First-principles data

Task: estimate the r2SCAN result for an O atom (bonded to 1 In, 1 Ga and 1 Zn; 2.52 Å from the defect) at interstitial H (charge +1; as a hydroxyl; nearest metals Ga at 2.3 Å, Zn at 2.5 Å, Zn at 2.5 Å, In at 2.6 Å and Zn at 2.7 Å) in InGaZnO4 in the amorphous phase (remark: not checked against measurements; a learned potential made the glass; without the cell's charged background, about 0.2 eV higher per unit of positive charge; with the core hole its sign may differ).
Answer: initial-state O 1s binding-energy shift (relative to its element's mean in the defect-free film) 0.22 eV and initial-state O 1s binding-energy shift (relative to the same atom without the defect) 0.25 eV